Crystal & Case & Theory & Remark & Result \\
\hline
reaction Ti(cyclo[CCHCHCHCH])* → Ti* + cyclo[CCHCHCHCH]* on Al-terminated γ-TiAl(110) precovered with 15.3 Al per nm² & periodic surface cell of 1.37 square nanometres & RPBE//rev-vdW-DF2 & the barrier may be far too high, as the path may not begin at the reactant's lowest pose; only an estimate, as no saddle converged & reverse activation barrier from the separately adsorbed products 0.19 eV; energy of the transition state less that on the clean surface, both relative to the gas -0.68 eV \\
SiH4* → SiH3* + H* on W-precovered, Si-terminated tetragonal WSi2(112) (18.5 W/nm²) & periodic surface cell of 1.24 square nanometres & r2SCAN+rVV10//rev-vdW-DF2 & the same calculation in rev-vdW-DF2 missed its lab check on clean surfaces' barriers; an adsorbed state may be short-lived; the surface itself rearranges; the layer rearranges into a higher form than its reference, and a lower one may exist; the layer is metastable; only an estimate, as no saddle converged & reverse activation barrier from the separately adsorbed products 1.64 eV \\
reaction H2* → 2 H* on Al/Sc-terminated Al3Sc(111) precovered with 16.4 Al per nm² & periodic surface cell of 1.16 square nanometres & rev-vdW-DF2 & this method missed its lab check on clean surfaces' barriers; the surface itself rearranges & reverse activation barrier from the separately adsorbed products 1.49 eV \\
reaction SiH2Cl2* → SiH2Cl* + Cl* on Si-terminated PtSi(011) (axes b < a < c) precovered with 6.3 Cl per nm² & periodic surface cell of 1.58 square nanometres & r2SCAN+rVV10//rev-vdW-DF2 & the same calculation in rev-vdW-DF2 missed its lab check on clean surfaces' barriers; the layer rearranges into a higher form than its reference, and a lower one may exist; the surface itself rearranges; the barrier may be too high, as the path starts above the reactants' lowest state & reverse activation barrier from the separately adsorbed products 1.63 eV \\